Calculated properties

| Formula | System | Theory | Length of the new Si-Si bond in the product [Å] |
|---|---|---|---|
| Si(110) slab whose topmost Si atoms each carry one H | reaction Si-H* + Si2Cl6 → Si-Si(SiCl3)Cl2* + HCl (ligand exchange on a hydrogen-ended surface; SiCl3 = trichlorosilyl), lateral cell size 1.25 nm² | r²SCAN+rVV10 | 2.39 |